{"formula": "trigonal Al₂As₂BP", "sg": "P3m1, trigonal", "case": "+1% biaxial strain in the (0001) plane, other dimensions held", "xc": "hybrid DFT (HSE06)", "computed min. direct gap [eV]": 1.056}
{"formula": "orthorhombic niobium digermanide", "sg": "Fddd, orthorhombic", "xc": "hybrid DFT (HSE06)", "ΔHf [eV per atom]": -0.4, "expt.": "NbGe2 (hexagonal, P6222): formation enthalpy = -87.1 kJ/mol (298 K, derived from disproportionation temperature and thermodynamic data)"}
{"formula": "monoclinic BiClS₂Sr", "sg": "C2/m, monoclinic", "xc": "DFT (r2SCAN)", "ΔHf [eV per atom]": -1.5}
{"formula": "half-Heusler RhSbTi", "sg": "F4̄3m, cubic", "xc": "DFT (PBEsol)", "volume per atom [A^3/atom]": 19}
{"formula": "hexagonal BeRbSb", "sg": "P6̄m2, hexagonal", "xc": "DFT (PBEsol)", "bulk modulus K [GPa]": 32}
{"formula": "tetragonal ordered Mg₀.₅Hg₀.₂₅Zn₀.₂₅S", "sg": "P4̄m2, tetragonal", "xc": "DFT (r2SCAN)", "lowest optical phonon frequency at Γ (imaginary shown as negative) [1/cm]": 30.88}
{"formula": "orthorhombic C₂RhY", "sg": "Amm2, orthorhombic", "case": "+1% uniaxial strain along [010]", "xc": "r2SCAN+D3(BJ)-ATM+SOC", "D(E) averaged from about 0.2 eV below to about 0.2 eV above EF [states/eV per atom]": 0.182, "strain energy [meV per atom]": 0.894, "uniaxial normal stress (compression negative) [GPa]": 2.166}
{"formula": "orthorhombic Ir₂Mn", "sg": "Cmmm, orthorhombic", "case": "+2.4% uniaxial strain along [010]", "xc": "BEEF-vdW", "D(E) averaged from about 0.2 eV below to about 0.2 eV above EF [states/eV per atom]": 1.009, "spin polarization near the Fermi level [%]": 54.05, "largest local magnetic moment (spin contribution) [μ_B]": 2.942, "strain energy [meV per atom]": 7.044, "uniaxial normal stress (compression negative) [GPa]": 6.857}
{"formula": "monoclinic BrIOSr₂", "sg": "C2/m, monoclinic", "xc": "DFT (r2SCAN)", "ΔHf [eV per atom]": -2.6}
{"formula": "trigonal AlGaIn₄P₆", "sg": "P3m1, trigonal", "xc": "PET-OMAD-S+D3(BJ) (machine-learned potential)", "elastic modulus C44 [GPa]": 27.11, "Poisson's ratio (Voigt–Reuss–Hill average)": 0.308, "estimated Vickers hardness (empirical correlation) [GPa]": 4.910, "longitudinal sound velocity vl (polycrystalline) [km s⁻¹]": 5.121, "polycrystalline transverse sound velocity [km s⁻¹]": 2.700, "Debye temperature from elastic constants [K]": 316.0}
{"formula": "cubic GaIrRhZn", "sg": "F4̄3m, cubic", "case": "-3% biaxial strain in the (110) plane", "xc": "DFT (r2SCAN)", "lowest optical phonon frequency at Γ (imaginary shown as negative) [1/cm]": 160.1}
{"formula": "tetragonal AlAuTa₂", "sg": "I4/mmm, tetragonal", "xc": "DFT-LDA", "D(E) averaged from about 0.2 eV below to about 0.2 eV above EF [states/eV per atom]": 0.624, "avg. Fermi velocity vF [10⁵ m/s]": 4.388}
{"formula": "orthorhombic BaCo₃O₅Sr", "sg": "Amm2, orthorhombic", "xc": "hybrid DFT (HSE06)", "remark": "doubtful: the cell isn't fully relaxed", "volume per atom [A^3/atom]": 14}
{"formula": "NaSnP", "sg": "R3m", "xc": "DFT (r2SCAN)", "theoretical density [g/cm^3]": 3.689, "mean nearest-neighbor separation [Å]": 2.722, "lattice parameter a [Å]": 3.881, "cell parameter along the c axis [Å]": 17.88, "mean distance between the sodium site and the 3 closest atoms [Å]": 2.967}
{"formula": "orthorhombic Ga₂HgLaPd", "sg": "F222, orthorhombic", "xc": "HISS+SOC", "volume per atom [A^3/atom]": 21}
{"formula": "rhombohedral ordered Mg₀.₄Zn₀.₆S₀.₆Te₀.₄", "sg": "R3m, rhombohedral", "case": "-1% uniaxial strain along [1-100]", "xc": "hybrid DFT (HSE06)", "remark": "without LO-TO splitting", "highest-frequency Γ mode without LO–TO splitting [1/cm]": 367}
{"formula": "Li2MgCdAs2", "sg": "P-4m2", "xc": "revPBE0", "computed min. direct gap [eV]": 2.342}
{"formula": "rhombohedral ordered Mg₀.₄Hg₀.₂Zn₀.₄O", "sg": "R3m, rhombohedral", "case": "at 6 GPa", "xc": "CHGNet 0.3.0+D3(BJ) (machine-learned potential)", "remark": "without LO-TO splitting", "highest-frequency Γ mode without LO–TO splitting [1/cm]": 607}
{"formula": "orthorhombic Cu₂GeS₂Se", "sg": "Imm2, orthorhombic", "xc": "WC", "remark": "doubtful: it includes the strain energy of another functional's geometry", "ΔHf [eV per atom]": -0.3}
{"formula": "hexagonal N₃Nb₂Ta", "sg": "P6₃/mmc, hexagonal", "xc": "DFT (r2SCAN)", "D(E) averaged from about 0.4 eV below to about 0.4 eV above EF [states/eV per atom]": 0.194}
{"formula": "HgMg3S4", "sg": "P-4m2", "xc": "DFT (PBEsol)", "lowest optical phonon frequency at Γ (imaginary shown as negative) [1/cm]": 38.25, "average high-frequency dielectric constant": 5.110, "κl,avg (300 K) [W m⁻¹ K⁻¹]": 3.858, "κ_lat ⊥ c at room temperature [W m⁻¹ K⁻¹]": 5.137, "lattice thermal conductivity parallel to c (300 K) [W m⁻¹ K⁻¹]": 1.298, "average lattice thermal conductivity of the isotopically pure crystal at room temperature [W m⁻¹ K⁻¹]": 3.954}
{"formula": "CaYCuS3", "sg": "C2/m", "xc": "r2SCAN+D3(BJ)-ATM", "me* [mₑ]": 0.40}
{"formula": "Ag2ZnSnS4", "sg": "I-4", "xc": "AM05", "volume per atom [A^3/atom]": 23}
{"formula": "Ba2SnPbO6", "sg": "C2/m", "case": "+2% uniaxial strain along [100], other dimensions held", "xc": "MACE-MPA-0 (machine-learned potential)", "lowest optical phonon frequency at Γ (imaginary shown as negative) [1/cm]": 13.31}